crystal, case, functional, remark, "lg θ_eq for molecular adsorption at 250 °C, with no reactions considered"
amorphous Si3N4 with surface densities of 4.3 NH2 and 4.3 NH per nm², "dicarbonyl(cyclopentadienyl)(ethyl)ruthenium adsorbed on a full inhibitor layer of acetylacetone (enol) (bound by Hacac + NH2* → C5H7O2* + NH3; 3.4 per nm²), 1.16 nm² supercell, gas pressure 10 Pa", transition-state theory on rev-vdW-DF2//r²SCAN+rVV10, not checked against measurements; one patch of a glass that a learned potential made; the slab has a lower form; with estimated vibrations, -9.2
"methylated a-SiO2 slab modeling SiOCH, bearing 2.8 Si-CH3 groups and 1.4 OH groups per nm²", "bis(ethylcyclopentadienyl)ruthenium adsorbed on a full inhibitor layer of 1,3-diisopropylimidazol-2-ylidene (bound by IiPr + H* → C9H17N2*; 0.7 per nm²), 1.45 nm² supercell, gas pressure 10 Pa", transition-state theory on r²SCAN+rVV10, not checked against measurements; one patch of a glass that a learned potential made; the slab may have a lower form; with estimated vibrations, -7.0
bare Ru(0001) surface, "tricarbonyl(trimethylenemethane)ruthenium adsorbed on a full inhibitor layer of aniline (bound by aniline → C6H6N* + ½ H2; 1.9 per nm²), 1.57 nm² supercell, gas pressure 10 Pa", transition-state theory on rev-vdW-DF2//r²SCAN+rVV10, not checked against measurements; with estimated vibrations, 0.0